{"compound": "tetragonal (P42/nmc) Hf0.75Zr0.25O2 with Gd on 12.5% of the cation sites and compensating vacancies on 3.12% of the O sites", "system": "stress-free, one quasi-random Hf21Zr7Gd4O62 cell", "method": "HSE06", "remark": "the same calculation in r2SCAN+rVV10 missed its lab check; the tetragonal cell is distorted, and is tetragonal only on average; the cell is held, and may deform if free; linear only in small fields; nearer to cubic than to tetragonal", "⟨ε^S⟩, static relative permittivity": 26.7, "minimum principal static dielectric constant (clamped, constant strain)": 24.4, "intermediate principal static dielectric constant (strain-clamped)": 26.6, "maximum principal value of the clamped static dielectric tensor (constant strain)": 28.9}
{"compound": "hydroxylated monoclinic HfO2(-111), with 2.3 terminal OH, 2.3 bridging OH and 2.3 H2O per nm²", "system": "reaction O-H* + Ti(OiPr)4 → O-Ti(OiPr)3* + iPrOH (first ligand exchange), 1.31 nm² cell", "method": "r2SCAN+rVV10", "zero-point vibrational energy (ZPVE) correction to the barrier height, measured from the adsorbed state [eV]": -0.10, "ZPE(TS) − ZPE(separated reactants) [eV]": -0.09, "zero-point vibrational contribution to ΔE_ads in the pre-reaction state [eV]": 0.01, "change in the reaction energy on including ZPE, for separated reactants going to separated products [eV]": 0.00}
{"compound": "amorphous indium gallium zinc oxide with an atomic ratio of In:Ga:Zn = 4:1:1", "system": "O atom (neighbours Ga at 1.87 Å (which has 4 O), Ga at 1.98 Å (4 O), Zn at 2.05 Å (3 O), In at 2.18 Å (5 O); 2.54 Å from the defect) at an O vacancy (charge 0; the missing O was bonded to 2 In, 1 Ga and 1 Zn; nearest metals Zn at 1.7 Å, Ga at 1.7 Å, In at 2.4 Å, In at 2.4 Å and Ga at 3.3 Å), broadening width 1 eV, energies corrected to reproduce the experimental peak in ZnO", "method": "r2SCAN with half a core hole", "remark": "such values missed their lab check; a learned potential made the glass", "O K-edge absorption threshold (taken at a cross-section of 0.25 Mb) [eV]": 532.10, "center of gravity of the O K-edge absorption from 528 to 548 eV [eV]": 539.01, "oxygen K-edge absorption peak energy (1st of 2 peaks) [eV]": 536.0, "absorption peak position E_peak at the O K edge (peak 2 of 2) [eV]": 539.3}
{"compound": "clean MgO(100) slab", "system": "band of the umbrella of CH3 bonded to N (mixed with the antisymmetric deformation of CH3 bonded to Si; 2 modes per cell) at the reacting site after the step SiMe3(NMe2) → SiMe3* + NMe2*, computational cell 1.4 nm² in area", "method": "rev-vdW-DF2", "remark": "not checked against measurements; the product may have lower forms", "infrared band strength per cell for out-of-plane polarisation [km/mol]": 2.9}
{"compound": "inward diffusion of F at the Mo/Si-terminated tetragonal MoSi2(110) surface", "system": "the most weakly bound atom of an adsorbed layer of 5.6 F atoms/nm² (3 per cell), with the others left on the surface, from its most stable site on the surface to that 2.15 to 4.3 Å deep", "method": "rev-vdW-DF2 + harmonic transition-state theory", "remark": "not checked against measurements; a lower route may have been missed; rough, as the saddle is mainly a motion of other atoms; the saddle leads to a state with a displaced host atom", "log10 k (k in s⁻¹) at 200 °C": -40.9, "log10 k (k in s⁻¹) at 300 °C": -31.7, "log10 k (k in s⁻¹) at 400 °C": -25.2}
{"compound": "HCl-exposed hydroxylated m-ZrO2(001) (starting surface 7.5 bridging OH/nm², HCl uptake 0.9 per nm²)", "system": "removal of one surface atom as H2O(g), periodic surface cell, 1.07 nm² in area", "method": "HSE06//r2SCAN+rVV10", "remark": "not checked against measurements; an upper bound", "energy required for removal at the least strongly held site found, any ligands being taken from the surface [eV]": 1.50}
{"compound": "gas-phase ion-pair formation e⁻ + Te(NEt2)(OH) → Te(OH)⁻ + NEt2⁺ (rearranged) + e⁻", "method": "r2SCAN-D4//ωB97X-D3(BJ)", "remark": "not checked against measurements", "0 K thermochemical limit for the reaction [eV]": 5.29}
{"compound": "the reaction Rh(C2H4)2(acac)* → Rh(C2H4)2* + acac* on Rh(211) precovered with 11.2 B per nm²", "system": "1.78 nm² cell, acac: acetylacetonate", "method": "harmonic transition-state theory on optB88-vdW//rev-vdW-DF2", "remark": "the same calculation in rev-vdW-DF2 missed its lab check on clean surfaces' barriers; may be too fast, as any rise to the separated fragments isn't counted", "log10 of the rate constant of the forward reaction in s⁻¹ at 200 °C": 8.9, "log10 of the rate constant of the forward reaction in s⁻¹ at 300 °C": 9.6, "log10 of the rate constant of the forward reaction in s⁻¹ at 400 °C": 10.2}